Formula, Functional, Remark, Result
"one S atom on free-standing monolayer 1H-WS2 with two S vacancies, one in each face and as close as they can be", r2SCAN+rVV10, r2SCAN+rVV10 missed the one such barrier measured; bonds of the sheet break open; changing places with one of the sheet's atoms may be far easier, transition-state energy E_TS for penetration (isolated-atom reference) -2.66 eV; E_TS for crossing the sheet vs an adatom on the pristine sheet -0.81 eV
single phosphorus atom on a pristine suspended single-layer 1H-WSe2 membrane, HSE06-D3(BJ) on r2SCAN+rVV10 geometries, "r2SCAN+rVV10 missed the one such barrier measured; bonds of the sheet break open; partly strain, at r2SCAN+rVV10's lattice constant", transition-state energy E_TS for penetration (isolated-atom reference) 1.52 eV
"single Hf atom on Se-deficient freestanding monolayer 1T-HfSe2, one Se atom removed from the top surface", HSE06+rVV10 on r2SCAN+rVV10 geometries, the same calculation in r2SCAN+rVV10 missed its lab check; may not be converged, relative energy of the permeation transition state (reference: isolated atom) -3.07 eV; ΔE_TS for passing through the sheet (ref. adatom on pristine sheet) 1.43 eV
"one Re atom on a free-standing 1H-WS2 monolayer with an S tetravacancy, two adjacent sites vacant in both the top and bottom faces", rev-vdW-DF2 on r2SCAN+rVV10 geometries, the same calculation in r2SCAN+rVV10 missed its lab check, relative energy of the permeation transition state (reference: isolated atom) -3.47 eV; ΔE_TS for passing through the sheet (ref. adatom on pristine sheet) -2.12 eV